LAK on r²SCAN geometries predicts that a Ga atom (bonded to 4 O; 3.48 Å from the defect) (the lower in coupling of 2 such) at interstitial H (charge +1; as a hydroxyl; nearest metals Zn at 2.3 Å, Zn at 2.3 Å, In at 2.6 Å, Ga at 2.8 Å and In at 3.0 Å) in amorphous multicomponent oxide with In, Ga and Zn cations in a mole ratio of 2:1:1 (remark: such values missed their lab check; a learned potential made the glass; the sign means little, as η is near 1) has a quadrupole coupling C_Q of ⁷¹Ga of -17.7 MHz.

LAK on r²SCAN geometries gives a Ga atom (bonded to 4 O; 3.39 Å from the defect) at an O vacancy holding two H (charge 0; as two H on metals; the missing O was bonded to 1 Ga and 2 Zn; nearest metals Ga at 1.8 Å, Zn at 2.0 Å, Zn at 2.8 Å, In at 2.9 Å and Ga at 3.7 Å) in reduced-density amorphous InGaZnO4 (ρ = 4.75 g cm⁻³) (remark: such values missed their lab check; a learned potential made the glass) a quadrupole coupling C_Q of ⁷¹Ga of 22.2 MHz.

LAK on r²SCAN geometries gives a Ga atom (bonded to 5 O; 3.52 Å from the defect) at interstitial H (charge +1; as a hydroxyl; nearest metals In at 2.4 Å, Ga at 2.5 Å, In at 2.6 Å, Ga at 3.0 Å and Ga at 3.4 Å) in amorphous indium-gallium oxide (1:5 In:Ga) (remark: such values missed their lab check; a learned potential made the glass) a quadrupole coupling C_Q of ⁷¹Ga of -12.5 MHz.

r²SCAN gives a Ga atom (bonded to 4 O; 2.45 Å from the defect) at interstitial H (charge -1; as H on metal; nearest metals Ga at 1.6 Å, Ga at 2.5 Å, Zn at 2.8 Å, Zn at 2.9 Å and Zn at 3.4 Å) in amorphous multicomponent oxide with In, Ga and Zn cations in a mole ratio of 1:3:2 (remark: such values missed their lab check; a learned potential made the glass; usually not the lowest form at this charge; includes a lasting rearrangement of the glass) a quadrupole coupling C_Q of ⁷¹Ga of 13.6 MHz and a field-gradient asymmetry η of 0.82.

HSE06 on r²SCAN geometries gives a Ga atom (bonded to 4 O; 2.48 Å from the defect) at interstitial H (charge +1; as a hydroxyl; nearest metals Ga at 2.5 Å, Zn at 2.6 Å, Ga at 2.8 Å, Ga at 3.4 Å and Zn at 3.5 Å) in amorphous Ga-Zn oxide (Ga:Zn = 5:1) (remark: such values missed their lab check; a learned potential made the glass; includes a lasting rearrangement of the glass) a quadrupole coupling C_Q of ⁷¹Ga of -17.2 MHz.

LAK on r²SCAN geometries gives a Ga atom (bonded to 4 O; 3.02 Å from the defect) at an O vacancy (charge +2; the missing O was bonded to 2 In and 1 Ga; nearest metals In at 2.0 Å, In at 2.4 Å, Ga at 2.6 Å, Ga at 3.0 Å and Ga at 3.4 Å) in amorphous In-Ga-Zn oxide (In:Ga:Zn = 3:2:1) (remark: such values missed their lab check; a learned potential made the glass) a quadrupole coupling C_Q of ⁷¹Ga of -12.0 MHz.

r²SCAN gives a Ga atom (bonded to 5 O; 3.79 Å from the defect) at an O vacancy holding one H (charge -1; as H on metal; the missing O was bonded to 3 Ga; nearest metals Ga at 1.6 Å, Ga at 1.9 Å, Ga at 2.4 Å, Ga at 3.2 Å and Ga at 3.5 Å) in Ga2O3 in the amorphous phase (remark: such values missed their lab check; a learned potential made the glass; metals trap two of the electrons, and in HSE06 such forms are almost never as stable as charge +1) a quadrupole coupling C_Q of ⁷¹Ga of 28.7 MHz and a field-gradient asymmetry η of 0.33.

HSE06 on r²SCAN geometries predicts that a Ga atom (bonded to 4 O at 1.82 to 1.92 Å) (the higher in coupling of 2 such) in amorphous indium-gallium oxide (1:2 In:Ga) (pristine structure from quench run 2) (remark: such values missed their lab check; a learned potential made the glass) has a quadrupole coupling C_Q of ⁷¹Ga of 21.2 MHz.

HSE06 on r²SCAN geometries gives a Ga atom (bonded to 4 O; 3.48 Å from the defect) at interstitial H (charge +1; as a hydroxyl; nearest metals Zn at 2.3 Å, Zn at 2.4 Å, Zn at 2.5 Å, Zn at 2.8 Å and Zn at 3.2 Å) in amorphous gallium-zinc oxide (1:1 Ga:Zn) (remark: such values missed their lab check; a learned potential made the glass) a quadrupole coupling C_Q of ⁷¹Ga of -7.5 MHz.

LAK on r²SCAN geometries predicts that a Ga atom (bonded to 5 O; 2.75 Å from the defect) at an O vacancy (charge +2; the missing O was bonded to 1 In and 2 Ga; nearest metals Ga at 2.1 Å, In at 2.3 Å, Ga at 2.8 Å, In at 3.4 Å and Ga at 3.4 Å) in amorphous indium-gallium oxide (3:1 In:Ga) (remark: such values missed their lab check; a learned potential made the glass; includes a lasting rearrangement of the glass) has a quadrupole coupling C_Q of ⁷¹Ga of 31.5 MHz.

r²SCAN with semicore states gives a Ga atom (bonded to 4 O at 1.82 to 1.87 Å) (the higher in coupling of 2 such) in amorphous multicomponent oxide with In, Ga and Zn cations in a mole ratio of 1:1:2 (pristine structure from quench run 6) (remark: such values missed their lab check; a learned potential made the glass; the sign means little, as η is near 1) a quadrupole coupling C_Q of ⁷¹Ga of 15.6 MHz.

HSE06 on r²SCAN geometries predicts that a Ga atom (bonded to 4 O; 2.50 Å from the defect) at interstitial H (charge +1; as a hydroxyl; nearest metals Ga at 2.3 Å, Zn at 2.4 Å, Ga at 2.5 Å, Zn at 2.7 Å and Ga at 2.9 Å) in amorphous In-Ga-Zn oxide (In:Ga:Zn = 1:2:1) (remark: such values missed their lab check; a learned potential made the glass; the sign means little, as η is near 1) has a quadrupole coupling C_Q of ⁷¹Ga of 7.6 MHz.